| Formula | System | Theory | Remark | Result |
|---|---|---|---|---|
| clean Mo(110) surface after addition of 4.8 H/nm² | recoil ejection of MoH from the surface, kick along the outward normal to the group MoH as a whole with ligands that it shared with its neighbours, which has 10 Mo-Mo, 1 Mo-H and 2 H-Mo bonds to the surface and whose Mo lies 1.10 Å below the highest atom, 0.84 nm² cell at 0 K, one trajectory after a recoil of 7.958 eV, the departing fragment being the kicked atoms with any ligands that hung on them, less any that have broken away | r2SCAN molecular dynamics | - | departing fragment's kinetic energy normal to the surface at 13.99 fs 6.82 eV; departing fragment's kinetic energy normal to the surface at 27.19 fs 5.69 eV; departing fragment's kinetic energy normal to the surface at 44.79 fs 4.31 eV; departing fragment's kinetic energy normal to the surface at 62.39 fs 3.17 eV; departing fragment's kinetic energy normal to the surface at 84.39 fs 2.02 eV; departing fragment's kinetic energy normal to the surface at 110.79 fs 1.19 eV |
| reconstructed amorphous InGaZnO4 with OH, then OH replaced by F at 6.9 per nm² | recoil ejection of GaF from the surface, kick along the outward normal to the group GaF as a whole with ligands that it shared with its neighbours, which has 3 Ga-O, 1 Ga-F and 1 F-In bonds to the surface and whose Ga lies 1.70 Å below the highest atom, 1.16 nm² cell at 0 K, one trajectory after a recoil of 14.17 eV, the departing fragment being the kicked atoms with any ligands that hung on them, less any that have broken away | r2SCAN molecular dynamics | a learned potential made the glass | departing fragment's kinetic energy normal to the surface at 9.58 fs 12.12 eV; departing fragment's kinetic energy normal to the surface at 20.52 fs 9.08 eV; departing fragment's kinetic energy normal to the surface at 32.73 fs 7.12 eV; departing fragment's kinetic energy normal to the surface at 46.6 fs 5.74 eV; departing fragment's kinetic energy normal to the surface at 61.71 fs 4.92 eV; departing fragment's kinetic energy normal to the surface at 78.16 fs 3.69 eV |
| rearranged form of amorphous Al2O3 with F, then modified (O replaced by 2 F: 5.4 per nm²) | recoil ejection of AlF from the surface, kick along the outward normal to the group AlF as a whole with ligands that it shared with its neighbours, which has 1 Al-O, 3 Al-F and 1 F-Al bonds to the surface and whose Al lies 2.14 Å below the highest atom, 1.11 nm² cell at 0 K, one trajectory after a recoil of 13.33 eV, the departing fragment being the kicked atoms with any ligands that hung on them, less any that have broken away | r2SCAN molecular dynamics | a learned potential made the glass | departing fragment's kinetic energy normal to the surface at 91.34 fs 1.29 eV; departing fragment's kinetic energy normal to the surface at 117.52 fs 0.50 eV; departing fragment's kinetic energy normal to the surface at 278.93 fs 0.69 eV |
| bromine-modified reconstructed m-HfO2(001), with O replaced by 2 Br (2.8 per 100 Å²) | recoil ejection of HfBr from the surface, kick along the outward normal to the group HfBr as a whole, which has 3 Hf-O and 1 Hf-Br bonds to the surface and whose Hf lies 2.47 Å below the highest atom, 1.06 nm² cell at 0 K, one trajectory after a recoil of 15.04 eV, the departing fragment being the kicked atoms with any ligands that hung on them, less any that have broken away | r2SCAN molecular dynamics | may be off, as the trajectory didn't conserve energy well | departing fragment's kinetic energy normal to the surface at 16.01 fs 13.37 eV; departing fragment's kinetic energy normal to the surface at 32.74 fs 10.15 eV; departing fragment's kinetic energy normal to the surface at 53.48 fs 6.91 eV; departing fragment's kinetic energy normal to the surface at 76.13 fs 4.66 eV; departing fragment's kinetic energy normal to the surface at 106.55 fs 2.83 eV; departing fragment's kinetic energy normal to the surface at 145.48 fs 2.07 eV |